Formula	Symmetry	Case	Method	Remark	Result
monoclinic ZrO2	-	Bi_Zr, lowest-energy structure taken separately for each charge	r²SCAN	not checked against measurements	lowest principal value of the elastic dipole tensor for q = +1, EF = E_VBM (positive = expansive) -0.2 eV; intermediate principal component of the defect elastic dipole in charge state +1, Fermi energy at the valence-band maximum, positive for a defect that expands the host 5.0 eV; largest principal elastic dipole component, q = +1, Fermi level referenced to and set at the VBM (positive sign for lattice dilation) 5.9 eV
zircon-type HfSiO4	-	V_Si, spin magnetic moments of 2 and 1 μB in charge states 0 and -1, respectively	DD-r2SCAN	the same atoms are lower as another defect	mass-weighted displacement ΔQ between charge states 0 and -1 3.22 amu^½ Å; maximum atomic displacement between charge states 0 and -1 0.32 Å
entrance-channel complex of the gas-phase HF + Si(NH2)4 → NH3 + SiF(NH2)3 reaction	-	singlet; second reactant: a molecular model of an amino group; surface modeled: silicon nitride	PW6B95-D3(BJ)//ωB97X-D3(BJ)	not checked against measurements	relative enthalpy at 298 K (vs. separated reactants) -48.0 kJ/mol
bare tetragonal SrTiO3(001), SrO-ended	-	etch step CH3F(g) → CH3 (on 1 O) + F (on 2 Sr) (CH3F breaking its C-F bond), 1.21 nm² cell	r2SCAN+rVV10	-	net Bader charge on the reacting Sr atom at the saddle point 1.63 e; net Bader charge on the reacting O atom at the saddle point -1.23 e; net Bader charge on the reacting C atom at the saddle point 0.25 e; net Bader charge on the reacting F atom at the saddle point -0.69 e
bare RuAl (110) substrate	-	C atom (bonded to H and 2 C; one of 2 alike) of intact adsorbed Pt(MeCp)Me3, surface coverage 1.00 nm⁻²	r2SCAN ΔSCF on r2SCAN+rVV10 geometries	not checked against measurements; partly dissociated, with a bond stretched by over 18%; at best metastable, as a reacted form is lower	core-level C 1s binding-energy shift (relative to C bonded to H, 2 C and Pt in gaseous Pt(MeCp)Me3, 1.42, 1.43 and 2.33 Å from its heavy neighbours, after adding the adsorbate-free surface's work function) -1.71 eV; initial-state part of the C 1s shift (relative to C bonded to H, 2 C and Pt in gaseous Pt(MeCp)Me3, 1.42, 1.43 and 2.33 Å from its heavy neighbours, after adding the adsorbate-free surface's work function) 0.56 eV; final-state (screening) part of the C 1s shift (relative to C bonded to H, 2 C and Pt in gaseous Pt(MeCp)Me3, 1.42, 1.43 and 2.33 Å from its heavy neighbours, after adding the adsorbate-free surface's work function) -2.27 eV
wurtzite AlN	-	P_Al, charge +1, spin 1/2, about Cs symmetry, nucleus: Al with 4 N at 1.87 to 1.95 Å, 3.13 Å from the atom with the most spin, mean of 2 alike	DD-PBE0 on HSE06 geometries	this charge is never the stable one	²⁷Al nuclear quadrupole coupling constant (NQCC) 7.78 MHz; spin-up minus spin-down electron count in the atom's Voronoi cell 0.012 electrons
clean (10-10)-oriented slab of wurtzite ZnO	-	top Zn atom (originally bonded to 3 O) carrying 1 acac (the surface has 1 H on its O atoms), surface area of 1.34 nm² per cell	r2SCAN+rVV10	-	atoms-in-molecules (AIM) Bader charge of Zn 1.31 e; total ligand charge from Bader analysis -0.71 e; distance the Zn atom is displaced outwards 0.34 Å; minimum bond length of the Zn atom to the surface 1.89 Å; number of remaining Zn–surface bonds 3
clean p(2×2)-reconstructed Si(100) surface with asymmetric dimers compared with amorphous HfO2 bearing 6.7 OH groups per nm²	-	initial uptake of SiH4 with no inhibitor, p_precursor = 10 Pa	transition-state theory on r2SCAN+rVV10 (no better than guessing on published processes)	this method missed its lab check on sticking probabilities; first steps on ideal surfaces, not a film's selectivity; one patch of a glass that a learned potential made; this approach missed its lab check on selectivity	log10 of the uptake-rate selectivity for bare Si over HfO2 at 400 °C 4.6; log10 of the uptake-rate selectivity for bare Si over HfO2 at 500 °C 4.0; log10 of the uptake-rate selectivity for bare Si over HfO2 at 600 °C 2.7
hexagonal MoP	P-6m2	free-standing (0001) nanofilm (thickness 1.11 nm), 7-atomic-layer slab, Mo termination on both surfaces, ordered O overlayer adsorbed on the upper one at a coverage of 5.5 atoms/nm², 300 K, current ∥ [1-100]	r²SCAN	not checked against measurements	ballistic conductance per unit width 7.33 G₀/nm; specific ballistic conductance Gb/A 0.510 ×10¹⁵ S/m²; ballistic conductance per unit area relative to bulk 0.860; σ/σ_bulk (same constant τ) 0.392; ballistic conductance normalised by that of the bare film for the same transport direction 0.883
second intermediate in the aqueous cleavage of the Si-N bond of SiCl(OH)2-NHSiH3 (a cluster model of nitride with leftover Cl) by water	-	3 further explicit waters, in pure water, associative path; at this point: adduct	ωB97M-V/SMD//B3LYP-D4	-	Wiberg bond index (WBI) for the Si-N bond to the departing group 0.70; partial charge on the central Si from IAO population analysis 1.76 e; IAO charge on the leaving N -1.15 e
a-Al2O3 between two TiN(001) contacts (5.2 extra O/nm²)	-	Al atom (bonded to 5 O at 1.75 to 1.99 Å; 4.0 Å into the amorphous Al2O3 from the electrode's outer plane) in a stack	LAK ΔSCF on r2SCAN geometries	atoms' shifts narrowly missed their lab check; one small model of the interface; the stack has a lower, rebuilt form; the shift's zero is unsure by a few tenths of an eV; the frozen core made Al's shifts 12% off in test molecules	EB − ⟨EB⟩ for Al 2p (average taken in amorphous Al2O3, 3–5.5 Å from the metal) -0.32 eV
the reaction SiO* → O* + Si* on Si-terminated PtSi(011) (axes b < a < c)	-	-	optB88-vdW//rev-vdW-DF2	the same calculation in rev-vdW-DF2 missed its lab check	activation energy (Ea) relative to the adsorbed reactant state 1.14 eV; TS energy vs. gas-phase reactant -1.41 eV